Simulation summary

Within r²SCAN molecular dynamics, the recoil ejection of H from the surface of amorphous SiO2 with 2.1 OSiMe3 and 2.1 OH per nm² (H recoil perpendicular to and away from the surface, outermost site, 1 H–C surface bond, cell area 1.45 nm², 0 K) (remark: not checked against measurements; a learned potential made the glass) is found to have an estimated outward kinetic energy of the ejected H atom after a recoil of 4.964 eV of 0.01 eV, an estimated outward kinetic energy of the ejected H atom after a recoil of 5.237 eV of 0.21 eV and an estimated outward kinetic energy of the ejected H atom after a recoil of 7.016 eV of 2.04 eV.
Mg on Ti's site in anatase TiO2 (I41/amd) was studied in r2SCAN meta-GGA, where its N_unpaired (q = +2) equals 0.0, its N_unpaired (q = +1) equals 1, its N_unpaired (q = 0) equals 0.0 and its N_unpaired (q = -2) equals 0.0.
Within ωB97M-V//ωB97X-D3(BJ), the gas-phase dissociation GeCl3(NSi2H6)⁻ → GeCl3 + NSi2H6⁻ (remark: not checked against measurements) is found to have a ΔE_diss(0 K) of 2.55 eV.
Within r²SCAN-D4/SMD//B3LYP-D4, the aqueous reaction Si(NH2)3-N(SiH3)2 + HF2⁻ (Si–N scission, SiN_x cluster model) (microsolvated by 3 extra waters, 1 mol/L etchant, associative route) (remark: this method missed its lab check; the change with temperature is unreliable; probably overstates the barrier, as another protonated group would leave first; ωB97M-V's Si-N barriers are far below those from measured etch rates) is found to have a log10 of the reaction rate per bond in 1/s from the Eyring equation at 80 °C with 1 M etchant of 1.5.
Within transition-state theory on r²SCAN+rVV10, the reaction H2O(g) → OH* + H* (dissociative adsorption) at two bonded surface atoms (bare Ge and bare Ge) on otherwise H-covered Ge(110) (1.36 nm² cell) (remark: this method missed its lab check on barriers) is found to have a common logarithm of the barrier-crossing frequency per free site, in s⁻¹, from the gas at 1 Torr and 300 °C of -0.5, a common logarithm of the barrier-crossing frequency per free site, in s⁻¹, from the gas at 1 Torr and 400 °C of -0.1, a common logarithm of the barrier-crossing frequency per free site, in s⁻¹, from the gas at 1 Torr and 500 °C of 0.2, a log10[k(300 °C)/s⁻¹], starting from the adsorbed state of 4.5, a log10[k(400 °C)/s⁻¹], starting from the adsorbed state of 5.6 and a log10[k(500 °C)/s⁻¹], starting from the adsorbed state of 6.5.
Within r²SCAN on r²SCAN+rVV10 geometries, the reaction Hf-O + H2O → Hf-OH + H-O of one molecule with one Hf-O bond in glassy HfO2 (one 1.92 Å bond screened for low saddle-point and product energies, nearest neighbours 7 O for the attacked Hf and 2 Hf for the leaving O, whose bond angle is 113°) (remark: not checked against measurements; a learned potential made the glass; other bonds change too; the search is unsure in glasses with a metal) is found to have a pre-reaction complex (PRC) formation energy from the free gas molecule and the empty glass host of -1.03 eV.
a vacant O site near the interface of SiO2 on both polar faces of GaN (3.0 Å into the amorphous SiO2 from interface 1, the Ga face, (0001), of GaN against SiO2, total charge 0, reaction: Si-Si + H2 → Si-H + H-Si) was studied in r²SCAN+rVV10 (remark: one path at one site in one model; may include a change elsewhere in the stack; not checked against measurements), where its IS energy referenced to the separated reactants, neutral site and gas-phase H2 equals -0.06 eV, its apparent activation energy relative to the separated neutral site and gas-phase H2 equals 2.46 eV and its final-state energy on the reaction path, measured from the unreacted neutral site and isolated H2 equals -0.14 eV.
Within HSE06-D3(BJ)//r²SCAN+rVV10, the reaction H* + H* → H2(g) (recombinative desorption) at the two atoms of one dimer (Ge-H and Ge-H) on otherwise clean Si0.5Ge0.5(001)-(2×1) coherently strained to Si (−2.0% strain) (surface cell area 2.36 nm²) (remark: not checked against measurements; one random arrangement of the alloy; other bonds change too; the surface rearranged as it relaxed) is found to have an energy change of reaction, final state = separated products of 1.19 eV, a reaction energy ΔE before by-product desorption, products adsorbed of 1.08 eV and an E_des of the gaseous product of 0.11 eV.
The O atom (of those within 4 Å) whose 1s level changes most at an O vacancy (charge +2) in amorphous InGaZnO4 of low density (5.53 g/cm³) was studied in LAK with a full core hole on r²SCAN geometries (remark: such values missed their lab check; a learned potential made the glass; some sites include a lasting rearrangement of the glass), where its average oxygen K-edge X-ray absorption threshold of 16 sites, taken where the cross section reaches 0.25 Mb with 1 eV broadening and calibration against the measured peak of ZnO equals 531.64 eV, its 16-site minimum of the O K-shell photoabsorption threshold E_th (0.25 Mb crossing, 1 eV smearing, calibrated to the experimental ZnO peak position) equals 530.29 eV, its upper end of the range of oxygen K-edge onsets across 16 sites (defined at 0.25 Mb, 1 eV spectral broadening, energy axis calibrated with the measured ZnO peak) equals 532.99 eV, its O K-edge onset std. dev. (1σ, 16 sites) equals 0.75 eV, its intensity-weighted mean energy of O K-edge absorption in the 528–548 eV range, averaged over 16 sites, with spectra broadened by 1 eV and calibrated to the measured peak of ZnO equals 538.34 eV and its lowest of 16 site-resolved oxygen K-edge absorption centroids (taken from 528 to 548 eV, spectra broadened by 1 eV and calibrated to the experimental ZnO peak) equals 537.92 eV.
Within RPBE, a single aluminum adatom on the aluminum/rhodium-terminated (211) face of CsCl-structured RhAl (unreconstructed surface) (remark: the same calculation in r2SCAN missed its lab check on pure metals' adatoms; this ideal face wouldn't be stable in equilibrium) is found to have a migration energy along [01-1] of 1.20 eV, a Q_∥ (E_f + E_m) for diffusion parallel to [01-1], stoichiometric crystal at 300 °C of 1.39 eV, an E_m⊥, migration barrier perpendicular to the [01-1] direction of 1.27 eV and a diffusion activation energy normal to [01-1], including the defect formation energy, for the stoichiometric crystal at 300 °C of 1.47 eV.
interstitial Li in amorphous SiO2 (total cell charge +1, mean over cells of the lowest-energy site) was studied in r2SCAN meta-GGA (remark: a learned potential made the glass), where its Bader effective charge of Li, positive for electron loss equals 0.92 e and its spin moment of the whole cell (N↑ − N↓) equals 0 Bohr magnetons.
the gas-phase reaction Hf(MeCp)Et3 → Hf(MeCp)HEt2 + C2H4 was studied in transition-state theory on PBE0-D3(BJ)//ωB97M-V (remark: not checked against measurements; the saddle lies below the separated products), where its log10 of the HPL rate constant k∞ in s⁻¹ at 200 °C equals -1.4, its log10 of the HPL rate constant k∞ in s⁻¹ at 300 °C equals 1.0 and its log10 of the HPL rate constant k∞ in s⁻¹ at 400 °C equals 2.7.
Within PBEsol on HSE06 geometries, substitutional Al on the Si site adjacent to a vacant C site in 4H-SiC (#186) (4H polytype, charge 0, spin 1/2, on the hexagonal site of C and the quasi-cubic site of Si, about Cs symmetry, nucleus: Si with 4 C at 1.88 to 1.89 Å, 6.27 Å from the atom with the most spin, mean of 2 alike) is found to have a ∫(ρ↑ − ρ↓) dV over the atom's Voronoi cell of 0.010 electrons.
Within HISS, interstitial Hf in Si (total magnetization (μB): 3 for q = +1, 2 for q = 0) (remark: the spin is unsure) is found to have a mass-weighted displacement ΔQ between charge states +1 and 0 of 0.79 amu^½ Å and a maximum ionic displacement between the +1 and 0 charge states of 0.04 angstrom.
Within ωB97M-V//ωB97X-D3(BJ), gaseous RuH2 (name: ruthenium dihydride) is found to have a multiplicity of the most stable spin state of 3.
Within RPBE on r²SCAN+rVV10 geometries, Ru adatom on a free-standing 1T-TiS2 monolayer containing a single top-layer S vacancy (remark: the same calculation in r2SCAN+rVV10 missed its lab check; a lower state that displaces an atom of the sheet isn't counted) is found to have a maximum binding energy over all sites, relative to the free atom (positive = bound) of 4.46 eV and a lowest-energy-site energy with respect to an adatom on the pristine monolayer of -0.06 eV.